Calculated properties

GaNb4S8 [F-43m] | r2SCAN+rVV10 | Nb spin moment 0.00 μ_B
A15 Nb3Al [Pm-3n] | r2SCANh | Nb spin moment 0.00 μ_B
A15 Nb₃Au | revPBE+D3 | Nb spin moment 0.00 μ_B